Ba6Ge3B4N4 (Pm) by r2SCAN+rVV10 → E_form -0.94 eV per atom
ReInO4 (I41/a) by r²SCAN → E_form -1.58 eV per atom
MnCuCs2Se2S2 (Fdd2) by r²SCAN → E_form -0.94 eV per atom
TaCu2AgSe4 (P-42m) by r²SCAN → E_form -0.57 eV per atom
Ta3Cu2HS6 (P63/mcm) by r2SCAN+rVV10 → E_form -0.89 eV per atom
Nb8Li23O32 (Cm) by r²SCAN → E_form -2.58 eV per atom
Hf2N2Te (P21/m) by r2SCAN+rVV10 → E_form -1.70 eV per atom
V3CoMg4P16O48 (P1) by r2SCAN+U → E_form -2.54 eV per atom
Al16O3 (P3m1) by r2SCAN+rVV10 → E_form -0.78 eV per atom
Co5FeSc2Si2 (P4/mbm) by r²SCAN → E_form -0.40 eV per atom
Cu2Lu2O5 (Pna21) by r2SCAN+U+rVV10 → E_form -2.54 eV per atom
Sr3B2N4 (I4/mmm) by r²SCAN → E_form -1.14 eV per atom